DFT results

According to r2SCAN meta-GGA, InGa2As2Sb (Cm) has a mean bond length at the Ga site for 4-fold coordination of 2.554 angstrom. At the DFT (PBEsol) level, In3GaS4 (Pm) shows a mean bond length at the Ga site for 4-fold coordination of 2.438 angstrom. At the r2SCAN meta-GGA level, InGaB3As5 (Cm) shows a mean bond length at the Ga site for 4-fold coordination of 2.408 angstrom and a mean bond length at the B site for 4-fold coordination of 2.143 angstrom. According to r2SCAN meta-GGA, InAl2GaAs2Sb2 (Pm) has a mean bond length at the Ga site for 4-fold coordination of 2.606 angstrom and a mean bond length at the Al site for 4-fold coordination of 2.561 angstrom. At the r2SCAN meta-GGA level, In2Al3GaAs4Sb2 (Cm) shows a mean bond length at the Ga site for 4-fold coordination of 2.563 angstrom and a mean bond length at the Al site for 4-fold coordination of 2.548 angstrom. At the HSE06 hybrid DFT level, AlGa3GeAs2Se (Cm) shows a mean bond length at the Ga site for 4-fold coordination of 2.485 angstrom and a mean bond length at the Al site for 4-fold coordination of 2.469 angstrom. According to r2SCAN meta-GGA, Cs2InGaSe4 (C2) has a mean bond length at the Ga site for 4-fold coordination of 2.435 angstrom and a mean bond length at the In site for 4-fold coordination of 2.592 angstrom. At the r2SCAN meta-GGA level, InGaAl4N5As (Cm) shows a mean bond length at the Ga site for 4-fold coordination of 1.985 angstrom and a mean bond length at the In site for 4-fold coordination of 2.291 angstrom. At the HSE06 hybrid DFT level, InGa2BP3Sb (Amm2) shows a mean bond length at the Ga site for 4-fold coordination of 2.432 angstrom. According to HSE06 hybrid DFT, Ga3AlSb3As (Cm) has a mean bond length at the Ga site for 4-fold coordination of 2.612 angstrom. According to HSE06 hybrid DFT, AlGaP2Te6Se2 (P1) has a mean bond length at the Ga site for 4-fold coordination of 2.592 angstrom. At the r2SCAN meta-GGA level, AlGa3PAsSb2 (Pm) shows a mean bond length at the Ga site for 4-fold coordination of 2.538 angstrom and a mean bond length at the Al site for 4-fold coordination of 2.540 angstrom. According to r2SCAN meta-GGA, β-Ga2O3 (C2/m) has a mean bond length at the Ga site for 4-fold coordination of 1.908 angstrom. At the r2SCAN meta-GGA level, SrInGaSe4 (I222) shows a mean bond length at the Ga site for 4-fold coordination of 2.430 angstrom.